Calculated properties

Task: estimate the rev-vdW-DF2 result for the elementary step CH$_{3}$C(CH)O* + * → CH$_{3}$CCH* + O* on Ir(100).
Answer: C-O bond length in the transition state (breaking bond) 1.92 Å, modulus of the imaginary harmonic frequency of the transition structure on a rigid slab 381 cm^-1, net atomic Bader charges summed over the adsorbate in the transition state -0.82 e and change in forward activation energy on including zero-point energy -0.08 eV